Computed values

Crystal, Space group, Method, N(E) within ~0.2 eV of E_F [states/eV per atom]
tetragonal Rh2BaGe2, I4/mmm, r²SCAN+rVV10, 0.243